Computed values

| compound | symmetry | theory | result |
|---|---|---|---|
| triclinic KSmHP₃O₁₀ | P-1 | r²SCAN | effective mass mn* for electrons 11° away from the c axis 0.51 mₑ; effective electron mass along a direction 12° from [010] 0.54 mₑ; electron mass in a direction 11° away from the perpendicular to the b–c plane 0.61 mₑ |
| C8H8Cl4N4Pt | Cmce | r2SCAN+rVV10 | E above hull 268 meV/atom; cohesive energy (E_coh) 4.60 eV per atom; density ρ 2.73 g/cc; energy of formation including the spin-orbit interaction -0.163 eV per atom |
| monoclinic Y₆NiSe₃S₂ | C2/m | r²SCAN | imaginary part of the dielectric constant due to interband transitions at 3 eV 5.2; imaginary part of the dielectric constant due to interband transitions at 5 eV 5.9 |
| tetragonal CaNiAgGe₂ | I-4m2 | r²SCAN | mean Bader effective charge QB of Ca 1.42 e; mean Bader effective charge QB of Ni -0.21 e; mean Bader effective charge QB of Ag -0.37 e; mean Bader effective charge QB of Ge -0.42 e |
| monoclinic RuIrSi₂ | Cm | r²SCAN | average interband ε₂ between 800 and 2500 nm 13 |
| monoclinic La₂Pd₂Ga | C2/m | r²SCAN | shortest Pd–Ga bond length 2.55 angstrom; shortest La–Pd bond length 3.05 angstrom |
| RbCeZnSe3 | Cmcm | r2SCAN+rVV10 shifted to the HSE06 gap | refractive index at 589 nm for light polarized along a 2.21; index of refraction for b-polarized light (589 nm) 2.09; refractive index along the c axis at 589 nm 2.20 |
| RaThN2 | P63/mmc | r²SCAN | mh* (ab plane) 0.85 mₑ; c-axis hole effective mass 0.75 mₑ |
| monoclinic Ca₂HfSnO₆ | P2₁/c | r²SCAN | single-crystal elastic constant C46 2.0 GPa |
| FeSn3Te | Pm-3m | r2SCAN+rVV10 | mean Bader atomic volume of iron 14.2 Å^3; mean Bader atomic volume of tin 23.4 Å^3; mean Bader atomic volume of tellurium 37.0 Å^3 |
| LiNbO3-type zinc metagermanate | - | r²SCAN | single-crystal elastic constant C11 425 GPa; single-crystal elastic constant C12 179 GPa; single-crystal elastic constant C13 126 GPa; single-crystal elastic constant C33 340 GPa; single-crystal elastic constant C44 102 GPa; single-crystal elastic constant C14 6.9 GPa |
| C24H8O6 | P21/c | r2SCAN+rVV10 | electron DOS effective mass 1.7 mₑ; effective density of states at the conduction band edge at 300 K 5.6e+19 cm⁻³; CB1–CB2 separation 0.00 eV; mh 5.2 mₑ; density of states effective mass of holes 4.5 mₑ; valence band effective density of states Nv at 300 K 2.4e+20 cm⁻³ |